compound & symmetry & case & functional & remark & result \\
\hline
Pb7S3Se4 & C2/m & (100) surface, 8.6 Å film & TM & - & ionization potential 4.5 eV \\
rhombohedral Ge5SSe3Te & R3m & - & LDA & doubtful: the gap is so narrow that the bands may be inverted & mean electron effective mass 0.41 electron masses \\
hexagonal AsRhZr & P-62m & (10-10) surface, t_film = 17.2 Å & GGA-PBEsol & - & computed band gap 0.0 eV \\
cubic Ag3AsO4 & P-43n & W_As, 1 out of 4 & LDA & doubtful: it includes the strain energy of another functional's geometry & substitution energy -2.8 eV \\
β-Cr2N & - & Fe_Cr, x_Fe = 16.7% & optB88-vdW & - & density of states within about 0.4 eV of the Fermi level 1.055 states/eV per atom; spin polarisation near the Fermi level -10.89 %; net spin moment of the cell 1.312 μB; largest spin moment on one atom 1.656 μB \\
trigonal F2K3NaO6P2 & P-3m1 & Na_K^{0} (6-fold site), 42 atoms per supercell, pure elements as reference & LDA & doubtful: it includes the strain energy of another functional's geometry & formation energy 0.7 eV \\
tetragonal Ag2O4SiZn & I-4 & (100) surface, t_film = 7.4 Å & MS0 & - & electron affinity 5.4 eV \\
SrMgPd2Ga & I-4m2 & neutral Pd vacancy, 25-atom cell, from the pure elements & GGA-PBEsol & - & formation energy 1.4 eV \\
triclinic Ag3Br2Cl2 & P-1 & I_Br, 1 out of 10 & r²SCAN & - & substitution energy 0.3 eV \\
tetragonal Sb2U & P4/nmm & Ge_Sb (5-fold site), 1 out of 16 & GGA-PBEsol & - & density of states within about 0.4 eV of the Fermi level 2.173 states/eV per atom; spin polarisation near the Fermi level 2.67 %; net spin moment of the cell 0.528 μB; largest spin moment on one atom 1.760 μB \\
tetragonal Co2CuSi2 & P4/mbm & Ga_Si, 1 out of 12 & HSE12 & - & density of states within about 0.4 eV of the Fermi level 0.200 states/eV per atom \\
PtNi6Zn2 & C2/m & - & MACE-MPA-0 (machine-learned potential) & - & volume 12 Å³ per atom \\
CsO4Br & I41/amd & - & mBEEF & - & computed band gap 4.2 eV \\
rhombohedral Mg2SeTe & R-3m & (11-20) surface, t_film = 6.0 Å & HISS & - & computed smallest direct gap 0.922 eV \\
Rh2O3(II)-type Fe2O3 & Pbcn & - & r²SCAN & - & lattice constant a 7.468 Å; lattice constant b 5.104 Å; lattice constant c 5.258 Å \\
hexagonal Ga3In2NiY3 & P-62m & (10-10) surface, t_film = 12.3 Å & r²SCAN & - & work function 3.6 eV \\